{"compound": "amorphous gallium zinc oxide with an atomic Ga:Zn ratio of 1:1", "system": "Zn atom (bonded to 4 O; 2.42 Å from the defect) at interstitial H (charge +1; as a hydroxyl; nearest metals Zn at 2.2 Å, Ga at 2.3 Å, Zn at 2.4 Å, Zn at 2.6 Å and Ga at 2.6 Å)", "method": "DFT-r2SCAN", "remark": "such values missed their lab check; a learned potential made the glass", "⁶⁷Zn quadrupole coupling constant (C_Q) [MHz]": 17.7, "electric-field-gradient (EFG) asymmetry η": 0.10}
{"compound": "amorphous indium gallium zinc oxide with an atomic ratio of In:Ga:Zn = 2:1:3", "system": "O atom (bonded to 1 In and 3 Zn; 3.58 Å from the defect) at an O vacancy with one H 3.7 Å away (charge +1; as H on metal; the missing O was bonded to 3 In and 2 Zn; the metals nearest to the vacant site are Zn at 2.2 Å, In at 2.2 Å, In at 2.3 Å, In at 2.5 Å and Zn at 2.5 Å)", "method": "LAK on r2SCAN geometries", "remark": "such values missed their lab check; a learned potential made the glass", "¹⁷O quadrupolar coupling constant C_Q [MHz]": 2.94}
{"compound": "Be-doped polar orthorhombic ZrO₂ (Pca2₁) with Be on 3.12% of cation sites and charge-compensating vacancies on 1.56% of O sites", "system": "(111) film at -2% biaxial strain, one quasi-random Zr31BeO63 cell, uniform polarization reversal through the tetragonal structure", "method": "DFT (LDA)", "remark": "not checked against measurements", "barrier height for polarization switching [meV per formula unit]": 18.1, "energy difference between the reversed and initial states at fixed dopant positions [meV per formula unit]": -3.5, "switched charge density along c divided by two (Ps) [μC/cm²]": 55.3}
{"compound": "on-surface decomposition of Al(CH₃CH(CH₂)CH₃)3Cl* to Al(CH₃CH(CH₂)CH₃)3* and Cl* on Al/Cu-terminated η2-CuAl(001) (b < c < a convention)", "method": "harmonic transition-state theory on optB88-vdW//rev-vdW-DF2", "remark": "the same calculation in rev-vdW-DF2 missed its lab check on barriers; a pose with a barely broken bond is lower", "log10 of the reverse rate constant in s⁻¹ at 300 °C, per site at unit coverages": 6.9}
{"compound": "elementary step CpAl(CH₃CH(CH₂)CH₃)2* → CpAl(CH₃CH(CH₂)CH₃)* + CH₃CH(CH₂)CH₃* over RuAl(110) with mixed Al/Ru termination", "method": "harmonic transition-state theory on r2SCAN+rVV10//rev-vdW-DF2", "remark": "the same calculation in rev-vdW-DF2 missed its lab check on barriers; an adsorbate's ring lies on the surface, and has nearly left its metal; the barrier may be too low, as DFT didn't follow the whole path; the slab's lower magnetic state isn't used", "log10 kf(200 °C) in s⁻¹": 5.5, "log10 kf(300 °C) in s⁻¹": 6.8, "log10 kf(400 °C) in s⁻¹": 7.8, "log10 of the reverse rate constant in s⁻¹ at 300 °C, per site at unit coverages": 4.8}
{"compound": "O vacancy whose neighbors include 2 N in place of 2 O, near the interface of a-HfO₂ on a-SiO₂", "system": "1.2 Å into the amorphous HfO2 from interface 1", "method": "DFT-HSE06", "remark": "one site in one model; this method missed its lab check", "Fermi level above the amorphous HfO₂ VBM at which charge states -1 and -2 have equal formation energy [eV]": 4.28}
{"compound": "fluorinated (-111) surface of monoclinic ZrO₂ with 18.0 F atoms per nm²", "system": "reaction Zr(THF)2* + 4 F* → Zr vacancy + ZrF4(THF)2(g) at a top Zr atom (originally bonded to 6 F; already out on the surface, 6.4 Å from its lattice site), in a rebuilt form of the surface, 1.33 nm² cell", "method": "HSE06-D3(BJ)//r2SCAN+rVV10", "remark": "not checked against measurements; the last uptake includes an O atom's return to its site; the surface has many rebuilt forms, and lower ones may exist; the surface is metastable, as it has a lower form", "energy change on desorption of the etch product [eV]": 3.86}
{"compound": "the gas-phase dissociation VH(vinyl)3⁻ (rearranged) → VH(vinyl)2⁻ (rearranged) + C2H3", "method": "ωB97M-V//ωB97X-D3(BJ)", "remark": "not checked against measurements; unsure, as CCSD(T) disagrees", "0 K dissociation energy [eV]": 3.05}
{"compound": "amorphous indium zinc oxide with an atomic In:Zn ratio of 1:1", "system": "O atom (bonded to 3 In and 1 Zn; 3.96 Å from the defect) at interstitial H (charge +1; as a hydroxyl; nearest metals In at 2.6 Å, In at 2.6 Å, In at 2.8 Å, Zn at 2.9 Å and Zn at 3.1 Å)", "method": "HSE06 on r2SCAN geometries", "remark": "such values missed their lab check; a learned potential made the glass", "¹⁷O quadrupolar coupling constant C_Q [MHz]": 2.81}
{"compound": "vacant O site with NH introduced, near the interface of amorphous La₂O₃ on amorphous SiO₂", "system": "0.5 Å into the amorphous La2O3 from interface 1", "method": "DFT-HSE06", "remark": "one site in one model; a metastable level; the passivant doesn't stay bonded at the defect; includes a wider rearrangement of the stack; its depth differs with its charge; this method missed its lab check", "Fermi level above the amorphous La₂O₃ VBM at which charge states -1 and -2 have equal formation energy [eV]": 3.29}
{"compound": "the aqueous cleavage of the In-O bond of InCl2(H2O)-OIn(OH)2(H2O) (a cluster model of In2O3) by F⁻", "system": "3 further explicit waters, etchant at 1 mol/L, an alternative to the lowest path found, a path on which the metal first binds the new group", "method": "r2SCAN-D4/SMD//B3LYP-D4", "remark": "this method missed its lab check; the metal has fewer neighbors than in many solids, so may react far more easily than its film; the metal may hold too few waters; ωB97M-V's barriers on metals are below measured ones; forms with a further bridge, which can be much lower, were left out", "overall free-energy barrier ΔG‡ (25 °C, largest climb from the reactants or any earlier minimum) [kJ mol⁻¹]": 47.6}
{"compound": "β-Si3N4(0001) with 6.0 NH2 and 6.0 NH per nm²", "system": "gain peak (mostly the less bonded N-H stretch of hydrogen-bonded NH2 bonded to Hf and Si) in the infrared difference spectrum (after less before, reacting groups only, field normal to the surface, 20 cm-1 line width) of the step N-HfCl3* + NH3 → N-HfCl2(NH2)* + HCl (earlier: HfCl4 binds at N-H and loses Cl as HCl), 1.5 nm² cell", "method": "r2SCAN+rVV10", "remark": "such values missed their lab check in r2SCAN+rVV10; the product may have lower forms", "harmonic vibrational wavenumber ν̃ [cm-1]": 3518}